Computed values

formula, symmetry, system, method, remark, result
GaN (P63mc) with Sn on 6.25% of the N sites (2.7×10²¹ cm⁻³), -, "periodic array of neutral dopants, at the undoped r2SCAN lattice, no spin-orbit coupling", r²SCAN, not checked against measurements, "ΔE_VBM (doped − undoped, lowest sublevel, maj. spin) -0.649 eV; spectral weight of the lowest component of the split valence band maximum in the majority-spin channel 7 %; dopant-induced shift ΔE of the second-lowest sublevel of the majority-spin valence-band edge -0.143 eV; spectral weight of the next-to-lowest majority-spin level formed by the splitting of the top of the valence band 64 %; doping-induced shift of the third-lowest split valence-band-edge level (majority spin) 2.736 eV; third-lowest split VB-edge level spectral weight, majority spin 14 %"
pseudomorphic Si0.75Ge0.25 on Si(001), -, Si atom (bonded to 3 Si at 2.36 to 2.50 Å; 2.0 Å from the defect's centre; 7.8 Å into the Si from the other interface) at a Si vacancy (charge 0; 7.5 Å into the Si from the interface) in a stack, PBEsol ΔSCF on HSE06 geometries, atoms' shifts narrowly missed their lab check; one small model of the interface; the frozen core made Si's shifts 12% too large in test molecules; includes this model's interface dipole, ΔEB(Si 2p) with respect to the mean EB inside the Si₀.₇₅Ge₀.₂₅ without the defect -0.07 eV; initial-state contribution to the Si 2p core-level shift relative to the mean line position inside defect-free Si₀.₇₅Ge₀.₂₅ 0.38 eV; final-state contribution to the Si 2p binding-energy shift relative to the mean line inside defect-free Si₀.₇₅Ge₀.₂₅ -0.45 eV
H-terminated Ge(111) (one H per top Ge atom) with 2.4 H per nm² replaced by Br, -, 1.25 nm² surface cell, r2SCAN+rVV10, this method missed its lab check on level shifts, "valence band edge of the top half of the slab, referenced to the vacuum level -5.29 eV; conduction band minimum of the slab's upper half relative to vacuum -4.50 eV"
"S adsorbed on clean ZrN(100), coverage 4.8 nm⁻²", -, 0.84 nm² surface cell, r2SCAN+rVV10, "a rebuilt layer, which a real surface needn't reach", "⟨q_Bader⟩ before modification, lifted surface Zr bonded to 3 added S 1.99 e; mean Bader charge after the modification, lifted surface Zr bonded to 3 S of the added atoms 2.08 e; initial mean length of the Zr–N back bonds that survive modification, for surface Zr that ends up lifted and bonded to 3 added S 2.293 Å; mean bond length after surface treatment for the retained back bonds to nitrogen of a lifted surface zirconium atom binding 3 added S 2.291 Å"
"palladium interstitial in hydrogenated silicon nitride glass (SiN:H), 20 at.% hydrogen", -, "defect charge 0, energetically preferred site of each cell, arithmetic mean over cells", r²SCAN, this method missed its lab check; the glass is a bond-switching model; the guest binds to a flaw of the glass in some cells, nearest-neighbor distance of Pd 1.76 Å
amorphous In-Ga-Zn-O (In:Ga:Zn = 2:3:1), -, metal with a share of the trapped electrons at an O vacancy (charge 0), LAK on r2SCAN geometries, "such values missed their lab check, which had only other elements; a learned potential made the glass; some sites may ionize in a larger cell; some sites include a lasting rearrangement of the glass", average magnitude of C_Q = e²qQ/h for ¹¹⁵In over the 5 sites with In–O coordination number 5 211 MHz
zinc-blende GaP, F-43m, "Zr on Ga's site, in its lowest form at each charge", DD-r2SCAN, not checked against measurements, "triply degenerate eigenvalue of the elastic dipole tensor (q = +1, EF = Ev, > 0 for dilatation of the crystal) 8.0 eV"
HfSiO4, I41/amd, Au on Hf's site, r2SCAN with HSE06 band edges, such peaks were too low in GaN, PL peak position for radiative electron capture by the -1 charge state 3.31 eV
amorphous In-Ga-Zn-O (In:Ga:Zn = 1:1:2), -, "O atom (bonded to 1 In and 3 Zn; 3.78 Å from the defect) at an O vacancy holding one H (charge -1; as H on metal; the missing O was bonded to 1 In and 3 Zn; nearest metals Zn at 1.7 Å, In at 1.8 Å, Zn at 2.2 Å, Zn at 2.5 Å and Zn at 3.5 Å)", LAK on r2SCAN geometries, "such values missed their lab check; a learned potential made the glass; it may ionize in a larger cell; metals trap two of the electrons, and in HSE06 such forms are almost never as stable as charge +1", C_Q (e²qQ/h) of ¹⁷O 2.89 MHz
gaseous IrCp(CO)(NCMe)⁻, -, "doublet, anion of: (acetonitrile)(carbonyl)(cyclopentadienyl)iridium", ωB97X-D3(BJ), -, Hirshfeld atomic charge of Ir 0.02 e; sum of Hirshfeld atomic charges over the C5H5 ligand -0.32 e; net Hirshfeld charge on coordinated CO -0.27 e; stockholder charge on the acetonitrile ligand -0.43 e; Hirshfeld Nα − Nβ for the Ir atom 0.09; Hirshfeld ρ_spin(Cp) 0.07
P63mc 4H-SiC with 0.781% substitution of Si by In (3.8×10²⁰ cm⁻³), -, "neutral dopant in a periodic supercell, hexagonal site with 4 C neighbors, undoped r2SCAN lattice parameters, 3m site symmetry, without SOC", LAK on r2SCAN geometries, "not checked against measurements; another form is close in energy, and other methods may prefer it; its carriers are neither clearly free nor bound", total moment μ_tot per dopant 0.65 μ_B; μ(In) 0.05 μ_B; local magnetic moment on the neighbors of In 0.17 μ_B
reaction Al(N(CH3)2)2(Cp)* → Al(N(CH3)2)(Cp)* + N(CH3)2* on Al/Cu-terminated θ-CuAl2(101), -, -, rev-vdW-DF2, this method missed its lab check; the surface itself rearranges, "ETS − EIS, with the adsorbed reactant as initial state 0.39 eV"